| Formula | Case | Functional | Remark | Result |
|---|---|---|---|---|
| a-SiO₂ with an OH site density of 4.1 sites/nm² | reaction O-H* + Hf(OtBu)4 → O-Hf(OtBu)3* + tBuOH (Hf(OtBu)4 = tetrakis(tert-butoxo)hafnium) at a full inhibitor layer of bis(dimethylamino)dimethylsilane (bound by SiMe2(NMe2)2 + H* → SiC4H12N* + C2H7N; 2.1 per nm²), simulation cell cross-section 1.45 nm² | rev-vdW-DF2//r2SCAN+rVV10 | not checked against measurements; crowded by its periodic images; one patch of a glass that a learned potential made; the slab has a lower form | reaction barrier from the adsorbed state 1.86 eV |
| H-terminated Si(110) (one H per surface Si atom) | etch step (*Si)(*SiH)SiCl2 + HCl(g) → (*Si)SiCl3 + *SiH2 (HCl breaking the Si-Si chain bond; once the site has reacted with 1 HCl), supercell cross-section 1.25 nm² | HSE06-D3(BJ)//r2SCAN+rVV10 with a CCSD(T) cluster correction | r2SCAN+rVV10 missed its lab check on barriers | activation energy E_a with respect to the adsorbed reactant state 1.94 eV; E(TS) − E(separated reactants) 1.77 eV; E_a (reverse) 1.26 eV |
| a-HfO₂ with an OH site density of 6.7 sites/nm² | reaction O-H* + HfCp2Me2 → O-Hf(C5H5)Me2* + CpH (HfCp2Me2 = bis(cyclopentadienyl)dimethylhafnium), simulation cell cross-section 1.19 nm² | HSE06-D3(BJ)//r2SCAN+rVV10 | r2SCAN+rVV10 missed its lab check on barriers; one patch of a glass that a learned potential made | reaction barrier from the adsorbed state 1.37 eV; apparent barrier (transition state vs. separated reactants) -0.14 eV |
| amorphous WO₃ with 4.1 × 10¹⁴ OH/cm² (model of W native oxide) | reaction RuCpEt(CO)2 → Ru(C5H5)Et(CO)* + CO (RuCpEt(CO)2 = dicarbonyl(cyclopentadienyl)(ethyl)ruthenium), simulation cell cross-section 1.46 nm² | r2SCAN+rVV10 | this method missed its lab check on barriers; may be too low, as electrons probably enter the slab's coarsely sampled conduction band; one patch of a glass that a learned potential made | reaction barrier from the adsorbed state 1.98 eV; apparent barrier (transition state vs. separated reactants) 1.16 eV |
| β-Si3N4(0001) with 6.0 OH and 6.0 NH per nm², carrying the product of Ru(dmbd)(CO)3 → Ru(dmbd)(CO)2* + CO | reaction Ru(dmbd)(CO)2* + H2 → RuH(CO)2(dmbd·H)*, simulation cell cross-section 1.50 nm² | optB88-vdW//r2SCAN+rVV10 | not checked against measurements; a lower path may exist; the saddle may be that of another motion; the slab has a lower form | reaction barrier from the adsorbed state 0.74 eV; apparent barrier (transition state vs. separated reactants) 0.63 eV |
| hydroxylated rutile SnO2(110), with 4.7 terminal OH and 4.7 bridging OH per nm² | reaction OH* + CF3COOH → O2CCF3* + H2O (surface group's replacement), 1.29 nm² cell | rev-vdW-DF2//r2SCAN+rVV10 | not checked against measurements; sensitive to the slab's thickness | energy barrier measured from the adsorbed state 0.91 eV; apparent activation energy (TS relative to the separated reactants) 0.14 eV; activation energy of the reverse reaction starting from the adsorbed products 0.74 eV |
| bare Pt(111) slab | reaction RuCpEt(CO)2 → Ru(C5H5)Et(CO)* + CO* (RuCpEt(CO)2 = dicarbonyl(cyclopentadienyl)(ethyl)ruthenium), simulation cell cross-section 1.07 nm² | optB88-vdW//r2SCAN+rVV10 | r2SCAN+rVV10 missed its lab check on barriers; its electronic state is in doubt | reaction barrier from the adsorbed state 0.40 eV; apparent barrier (transition state vs. separated reactants) -1.78 eV |
| a-Al₂O₃ with an OH site density of 7.2 sites/nm² | reaction Ru(tmm)(CO)3 → Ru(tmm)(CO)2* + CO (Ru(tmm)(CO)3 = tricarbonyl(trimethylenemethane)ruthenium), simulation cell cross-section 1.11 nm² | rev-vdW-DF2//r2SCAN+rVV10 | r2SCAN+rVV10 missed its lab check on barriers; a lower path may exist; one patch of a glass that a learned potential made; the slab has a lower form | reaction barrier from the adsorbed state 1.55 eV; apparent barrier (transition state vs. separated reactants) 0.87 eV |
| 4H-SiC(000-1) with bilayer-height steps and H termination away from the reaction site | reaction SiH3* + H* → SiH2* + H2(g) (elimination from an adsorbed fragment; the group's H leaves with the other site's H) at an atom of a step's edge and the lower terrace's nearest (Si-SiH3 and C-H), periodic surface cell, 2.62 nm² | r2SCAN+rVV10 | not checked against measurements | activation barrier 3.10 eV; activation energy of the reverse reaction starting from the adsorbed products 2.28 eV |
| clean Si(001)-2×1 | reaction SiH3Cl(g) → SiH2Cl* + H* (dissociative adsorption; SiH2Cl goes to the Ge atom and H to the Si atom) at the two atoms of one dimer (bare Si and bare Ge), 2.36 nm² cell | rev-vdW-DF2//r2SCAN+rVV10 | r2SCAN+rVV10 missed its lab check on barriers | energy barrier measured from the adsorbed state 0.34 eV; apparent activation energy (TS relative to the separated reactants) -0.09 eV; energy barrier of the reverse step 1.68 eV |
| bare Ir(111) | reaction GaMe3 → GaMe2* + Me* (dissociative adsorption), 1.02 nm² cell | r2SCAN+rVV10 | this method missed its lab check on barriers; no saddle was found | activation energy from the start of the reaction path 0.00 eV |
| bare W(110) | reaction MoCl5 → MoCl4* + Cl* at a full inhibitor layer of butyltrihydroxysilane (bound by Si(nBu)(OH)3 → SiC4H11O3* + ½ H2; 5.4 per nm²), 1.48 nm² cell | r2SCAN+rVV10 | not checked against measurements; from a constrained structure, not a true saddle; the adsorbed precursor is ionized, so this holds only at about one per cell; the inhibitors move aside, over an unknown barrier | reaction barrier from the adsorbed state 5.37 eV |
| bare Mo(110) slab | reaction CF3C2H4SH → C3H4F3S* + H* (by S-H scission), simulation cell cross-section 1.12 nm² | rev-vdW-DF2//r2SCAN+rVV10 | r2SCAN+rVV10 missed its lab check on barriers | reaction barrier from the adsorbed state 0.18 eV; apparent barrier (transition state vs. separated reactants) -1.53 eV |
| bare Cu(111) slab | reaction RuO4 → RuO4* (between the inhibitors) at a full inhibitor layer of butylphosphonic acid (bound by BuPO3H2 → PC4H10O3* + ½ H2; 5.4 per nm²), less one molecule per cell,, simulation cell cross-section 1.48 nm² | rev-vdW-DF2//r2SCAN+rVV10 | not checked against measurements; the adsorbed precursor is ionized, so this holds only at about one per cell; the inhibitors move aside, over an unknown barrier; the reference layer relaxed to a lower form; the top may be a constrained point on the way into the layer | reaction barrier from the adsorbed state 0.86 eV |